When Fe2Ni (space group P-3m1) is calculated with LDA, the near-Fermi-level density of states (DOS, window half-width ≈ 0.2 eV) is 1.401 states/eV per atom, the Fermi velocity averaged over the Fermi surface is 2.456 10⁵ m/s, the near-EF spin polarization is -50.12 % and the maximum local spin moment is 2.389 μ_B.

We ran r2SCAN on HfTiCN (space group R3m, No. 160) and found that its near-Fermi-level density of states (DOS, window half-width ≈ 0.2 eV) is 0.294 states/eV per atom and its Fermi velocity averaged over the Fermi surface is 6.783 10⁵ m/s.